Within PBEsol on HSE06 geometries, a defect pair of antisite C on the Si sublattice and a vacant Si site (C<sub>Si</sub>–Vac<sub>Si</sub>) in 4H-SiC (P6<sub>3</sub>mc, No. 186) (4H polytype, charge -2, spin 1, on the hexagonal site of Si and the quasi-cubic site of Si, about C1 symmetry, nucleus: C with 4 C at 1.57 to 1.69 Å, part of the defect, 1.57 Å from the atom with the most spin) is found to have an isotropic ¹³C hyperfine coupling a of -10.9 MHz, an axial ¹³C hyperfine coupling b (A∥ = a + 2b) of 0.36 MHz and a net spin on the atom (in its Voronoi cell) of -0.002 electrons. Within HSE06 hybrid DFT, interstitial C (C<sub>i</sub>) in diamond (C) (charge -1, spin 1/2, about C2v symmetry, nucleus: C with 4 C at 1.40 to 1.58 Å, 2.2 Å from the atom with the most spin, mean of 2 alike) is found to have an isotropic ¹³C hyperfine coupling a of 68.1 MHz, an axial ¹³C hyperfine coupling b (A∥ = a + 2b) of 5.50 MHz, a net spin on the atom (in its Voronoi cell) of 0.040 electrons, a net s spin on the atom (in its PAW sphere) of 0.009 electrons and a net p spin on the atom (in its PAW sphere) of 0.024 electrons. Within PBEsol on HSE06 geometries, C on Si's site next to Sb on Si's site in diamond cubic Si (Fd-3m) (charge 0, spin 1/2, about C3v symmetry, nucleus: C with 3 Si at 1.94 Å and 1 Sb at 2.58 Å, part of the defect and with the most spin) is found to have an isotropic ¹³C hyperfine coupling a of 114 MHz, an axial ¹³C hyperfine coupling b (A∥ = a + 2b) of 17.3 MHz and a net spin on the atom (in its Voronoi cell) of 0.211 electrons. C on O's site next to interstitial H in α-Al2O3 (R-3c) (charge 0, spin 1/2, about C1 symmetry, nucleus: C with 1 H at 1.09 Å and 4 Al at 1.96 to 2.08 Å, part of the defect and with the most spin) was studied in HSE06 hybrid DFT, where its isotropic ¹³C hyperfine coupling a equals 49.5 MHz, its axial ¹³C hyperfine coupling b (A∥ = a + 2b) equals 67.4 MHz, its net spin on the atom (in its Voronoi cell) equals 0.656 electrons, its net s spin on the atom (in its PAW sphere) equals 0.020 electrons and its net p spin on the atom (in its PAW sphere) equals 0.373 electrons. C on B's site in BN (F-43m) (charge 0, spin 1/2, about C3v symmetry, nucleus: C with 3 N at 1.46 Å, part of the defect and with the most spin) was studied in HSE06 hybrid DFT (remark: this charge is never the stable one), where its isotropic ¹³C hyperfine coupling a equals 207 MHz, its axial ¹³C hyperfine coupling b (A∥ = a + 2b) equals 71.4 MHz, its net spin on the atom (in its Voronoi cell) equals 0.553 electrons, its net s spin on the atom (in its PAW sphere) equals 0.040 electrons and its net p spin on the atom (in its PAW sphere) equals 0.373 electrons. The C interstitial (C<sub>i</sub>) in monoclinic HfO<sub>2</sub> (P2<sub>1</sub>/c, No. 14) (charge +1, spin 1/2, about C1 symmetry, nucleus: C with 2 O at 1.41 to 1.42 Å and 2 Hf at 2.32 to 2.39 Å, part of the defect and with the most spin) was studied in DD-PBE0 on HSE06 geometries, where its isotropic ¹³C hyperfine coupling a equals 119 MHz, its axial ¹³C hyperfine coupling b (A∥ = a + 2b) equals 66.9 MHz and its net spin on the atom (in its Voronoi cell) equals 0.608 electrons. Within DD-PBE0 on HSE06 geometries, a defect pair of As replacing Si and C replacing O (As<sub>Si</sub>–C<sub>O</sub>) in alpha-quartz SiO<sub>2</sub> (P3<sub>2</sub>21, No. 154) (charge 0, spin 1/2, about C1 symmetry, nucleus: C with 1 O at 1.35 Å, 1 Si at 1.85 Å and 1 As at 1.89 Å, part of the defect and with the most spin) is found to have an isotropic ¹³C hyperfine coupling a of 101 MHz, an axial ¹³C hyperfine coupling b (A∥ = a + 2b) of 68.7 MHz and a net spin on the atom (in its Voronoi cell) of 0.749 electrons.